DFT results

Ca₂C in P4₂/mnm / r2SCAN / density 2.14 g/cm³ / cohesive energy 3.71 eV/atom / states at Fermi level 0.172 per eV per atom
Ta3W14In2Se in Amm2 / r2SCAN / density 16.17 g/cm³ / energy above competing phases 91 meV/atom / cohesive energy 7.18 eV/atom / states at Fermi level 0.44 per eV per atom
LiCu7Mo3O16(ClO4) in P1 / HSE06 / density 4.20 g/cm³
KPt₂Sn in P6₃/mmc / r2SCAN / density 8.42 g/cm³ / cohesive energy 4.25 eV/atom / states at Fermi level 0.351 per eV per atom